First-principles data

An O atom (neighbours Ga at 1.85 Å (which has 5 O), In at 2.14 Å (6 O), In at 2.24 Å (6 O)) in non-crystalline InGaZnO4 (defect-free, quenched sample 2, 1 eV broadening, energy scale calibrated to ZnO's measured peak) was studied in r2SCAN with a full core hole (remark: not checked against measurements; a learned potential made the glass), where its peak cross-section of the O K-edge absorption (1st of 3 peaks) equals 0.93 Mb, its peak cross-section of the O K-edge absorption (2nd of 3 peaks) equals 0.69 Mb and its peak cross-section of the O K-edge absorption (3rd of 3 peaks) equals 0.34 Mb.